Simulation summary

At the LDA (VWN) level, AuCoSb4 [C2/m, No. 12] shows a theoretical band-gap energy of 0.00 eV.
According to PET-OMAD-S (machine-learned potential), Nb4TaN5 [R-3m, No. 166] (at 3 GPa) has a V/N of 10.4 Å3/atom.
According to PET-MAD-S 1.6 (machine-learned potential), BiCdBaF [P4/nmm, No. 129] (+1% uniaxial strain along [001]) has a strain energy per atom of 0.185 meV/atom and a uniaxial stress (+ tensile, − compressive) of 0.226 GPa.
According to HSE06@PBE, a 2D sheet of ZrPtSSe3 (remark: doubtful) has an IP of 5.82 eV.